## amorphous InGaZnO4 with a low mass density of 4.75 g cm⁻³, O vacancy holding one H (charge 0; as H on metal; the missing O was bonded to 1 Ga and 3 Zn; nearest metals Ga at 1.6 Å, Zn at 1.8 Å, Zn at 2.2 Å, Zn at 3.7 Å and Zn at 3.8 Å)
LAK on r2SCAN geometries results
remark: not checked against measurements; a learned potential made the glass; this form is never the stable one in HSE06
standard deviation of the whole ESR pattern from In, Ga and H hyperfine splittings: 72.3 mT
standard deviation of the whole ESR pattern from In, Ga and H hyperfine splittings (without the nucleus that adds most): 24.3 mT
participation ratio of the spin (as a share of a cell of about 170 atoms): 0.040